First-principles data

We ran r2SCAN meta-GGA on cubic Fe₂CoIr (space group No. 225) and found that its net magnetization is 2.31 μB/atom. When orthorhombic Rb₁₅LiAg₈Tb₈Cl₄₈ (space group No. 42) is calculated with r2SCAN+rVV10 (remark: 4f moments left out), the net magnetization is 0.00 μB/atom. When tetragonal Fr₂Sr₂Ta₃O₁₀ (space group No. 139) is calculated with r2SCAN+rVV10, the net magnetization is 0.00 μB/atom. When Na2CuCr2O8 (space group P-1) is calculated with r2SCAN+U+rVV10, the net magnetization is 0.00 μB/atom. We ran r2SCAN+rVV10 on orthorhombic BiMg₂VO₆ (space group No. 63) and found that its net magnetization is 0.00 μB/atom. We ran r2SCAN meta-GGA on Na2Mg2NiGa4Al18Ti2O41 (space group R3m) and found that its net magnetization is 0.00 μB/atom. We ran r2SCAN meta-GGA on trigonal KLaYPt₆ (space group No. 164) and found that its net magnetization is 0.00 μB/atom. We ran r2SCAN meta-GGA on Sc2Zr4GeSe12 (space group C2/m) and found that its net magnetization is 0.00 μB/atom. When triclinic K₄MgS₃ (space group No. 2) is calculated with r2SCAN+rVV10, the net magnetization is 0.00 μB/atom. When rhombohedral CoGa₃(BO₃)₄ (space group No. 148) is calculated with r2SCAN meta-GGA, the net magnetization is 0.00 μB/atom. We ran r2SCAN meta-GGA on cubic LiMnCoSn (space group No. 216) and found that its net magnetization is 0.00 μB/atom. We ran r2SCAN meta-GGA on rhombohedral GaHfOSe₂ (space group No. 160) and found that its net magnetization is 0.00 μB/atom. When rhombohedral IrAg₅₃Au₆Zn₂₀ (space group No. 160) is calculated with r2SCAN meta-GGA, the net magnetization is 0.00 μB/atom. When cubic LaPt₄In (space group No. 216) is calculated with r2SCAN meta-GGA, the net magnetization is 0.00 μB/atom. We ran r2SCAN meta-GGA on W2Ni2Pd3 (space group Immm) and found that its net magnetization is 0.00 μB/atom. We ran HSE06 hybrid DFT on rhombohedral CsMgBeClF₄ (space group No. 160) and found that its net magnetization is 0.00 μB/atom.